formula; case; theory; remark; result
clean Ge(111)-2×2 with adatoms; "reaction NH3(g) → NH2* + H* (dissociative adsorption; NH2 goes to the Ge adatom and H to the Ge rest atom) at an adatom and the nearest rest atom (bare Ge and bare Ge), 1.66 nm² cell"; r2SCAN+rVV10; this method missed its lab check on barriers; "activation barrier (from the adsorbed state) 0.81 eV; transition-state energy (relative to the separated reactants) 0.36 eV; reverse barrier 0.88 eV"
α-cristobalite SiO2(101) with single silanols (one OH per surface Si) at 4.9 per nm²; "reaction O-Fe(C5H5)* + NH3 → O-Fe(NH2)* + CpH (co-reactant's ligand exchange; following O-H* + FeCp2 → O-Fe(C5H5)* + CpH; the grafted Fe is bonded to one O and one OH of the surface), A = 1.63 nm² per surface cell"; RPBE//r2SCAN+rVV10; "r2SCAN+rVV10 missed its lab check on barriers; a lower path may exist"; "activation barrier (from the adsorbed state) 1.36 eV; transition-state energy (relative to the separated reactants) 0.91 eV; reverse barrier (from the adsorbed products) 0.92 eV; overall barrier (largest rise from any state to a later one, desorption included) 1.36 eV"
(0001) β-Si3N4 bearing 6.0 Si-H bonds and 6.0 NH groups per nm²; etch step (*N)2(*NH)SiH + HCl(g) → (*N)2(*NH)SiCl + H2(g) (HCl replacing H), simulation cell of 1.50 nm²; HSE06-D3(BJ)//r2SCAN+rVV10; r2SCAN+rVV10 missed its lab check on barriers; "activation barrier (from the adsorbed state) 1.51 eV; transition-state energy (relative to the separated reactants) 1.15 eV; reverse barrier (from the adsorbed products) 2.18 eV"
Si(110) surface with its remaining dangling bonds terminated by H; reaction SiHCl3(g) → SiHCl2* + Cl* (dissociative adsorption) at two top atoms that face each other across a trough (bare Si and bare Si), A = 1.25 nm² per surface cell; r2SCAN+rVV10; this method missed its lab check on barriers; "activation barrier (from the adsorbed state) 0.37 eV; transition-state energy (relative to the separated reactants) 0.07 eV; reverse barrier 2.25 eV; overall barrier (largest rise from any state to a later one) 0.37 eV"